Calculated properties

[r2SCAN+D3(BJ)-ATM] AuPdAgMg [No. 47]: density of states within about 0.2 eV of the Fermi level = 0.210 states/eV per atom, mean Fermi velocity = 9.145 10⁵ m/s, Drude plasma energy (mean over directions) = 5.894 eV, resistivity times mean free path, ρλ (mean over directions) = 15.88 10⁻¹⁶ Ω m²
[DFT-LDA] NiCoZr2 [No. 11], at 4 GPa: density of states within about 0.2 eV of the Fermi level = 0.812 states/eV per atom
[DFT (PBEsol)] Heusler InCu2Zr, at 8 GPa: density of states within about 0.2 eV of the Fermi level = 0.312 states/eV per atom, mean Fermi velocity = 7.139 10⁵ m/s, shear modulus (Hill average) = 66.92 GPa, Young's modulus (Hill average) = 177.3 GPa, elastic constant C11 = 221.3 GPa, elastic constant C12 = 142.1 GPa
[SCAN+rVV10] ZnNb2C [No. 194], +2% biaxial strain in the (10-10) plane: density of states within about 0.2 eV of the Fermi level = 0.319 states/eV per atom